Computed values

Formula & Case & Theory & Remark & Result \\
\hline
polar o-phase (Pca21) HfO₂ (001) film with 6 layers of metal ions and vacuum on both sides & 26 Å² surface cell, each face with 1 O replaced at 2 F per O, polar along [001], faces identified by polarization as cut & r2SCAN+rVV10 & not checked against measurements; the film left that phase as it relaxed, and what it became depends on the search & average metal–fluorine bond distance for F bonded to 2 cations at the positively poled surface 2.08 angstrom; average Bader charge of 2-fold coordinated F on the positive polar surface -0.74 e; average metal–oxygen bond distance for O bonded to 2 cations at the positively poled surface 1.95 angstrom; average Bader charge of 2-fold coordinated O on the positive polar surface -1.18 e; average metal–oxygen bond distance for O bonded to 3 cations at the positively poled surface 2.13 angstrom; average Bader charge of 3-fold coordinated O on the positive polar surface -1.33 e \\
T-phase (P42/nmc) ZrO₂ (001) film with 8 layers of metal ions and vacuum on both sides & hkl in the 3.6 × 3.6 × 5.2 Å cell setting, O → 2 F substitution at a coverage of 2 per 26 Å² on each surface & r2SCAN+rVV10 & not checked against measurements; the film left that phase as it relaxed, and what it became depends on the search & mean bond distance from surface F to its 2 nearest-neighbor cations 2.14 angstrom; average Bader charge on surface F atoms bonded to 2 cations -0.74 e \\
free-standing (001) slab of monoclinic (P21/c) Hf₀.₅Zr₀.₅O₂ with 6 cation layers & Hf/Zr in alternate layers, double-sided adsorption, 1 HF per side, cell area 27 Å² & r2SCAN+rVV10 & not checked against measurements; sensitive to the arrangement of H & mean bond length of fluorine with 2 cation neighbours on the face of lower vacuum level E_vac 2.14 angstrom; average Bader charge of F bonded to 2 cations at the surface with the lower vacuum level -0.76 e; mean bond length of oxygen with 2 cation neighbours on the face of lower vacuum level E_vac 1.98 angstrom; average Bader charge of O bonded to 2 cations at the surface with the lower vacuum level -1.22 e; mean bond length of oxygen with 3 cation neighbours on the face of lower vacuum level E_vac 2.10 angstrom; average Bader charge of O bonded to 3 cations at the surface with the lower vacuum level -1.31 e \\